{"formula": "SiO2", "sg": "I-42d", "xc": "DFT (PBE)", "density [g/cm3]": 2.91, "ΔE vs. competing phases [meV per atom]": 125, "cohesive energy [eV atom⁻¹]": 6.26, "measured": "SiO2 (phase not stated): cohesive energy 433 kcal/mol; SiO2 (α-tridymite): density 2.26 g/cm³"}
{"formula": "MnNiPtCu", "sg": "Pmmm", "xc": "DFT (PBE)", "E_f [eV atom⁻¹]": -0.19}
{"formula": "Ag2NiF4", "sg": "I4/mmm", "xc": "r2SCAN+rVV10", "E_f [eV atom⁻¹]": -1.61}
{"formula": "RuTcI4Cl2", "sg": "C2/m", "xc": "HSE06+D3", "computed band gap [eV]": 1.30}
{"formula": "Y6Co2B", "sg": "Immm", "xc": "DFT (PBEsol)", "volume per atom [Å³/atom]": 22.0}
{"formula": "Cs2Cu3O4", "sg": "R-3m", "xc": "r2SCAN meta-GGA", "computed direct gap Eg^dir [eV]": 2.17}
{"formula": "Cs2SiP2", "sg": "Ibam", "xc": "r2SCAN+rVV10", "computed band gap [eV]": 1.57}
{"formula": "Mn2O3", "sg": "Pmma", "xc": "r2SCAN meta-GGA", "E_f [eV atom⁻¹]": -1.99, "measured": "Mn2O3 (phase not stated): formation enthalpy -959.8 kJ/mol (298 K)"}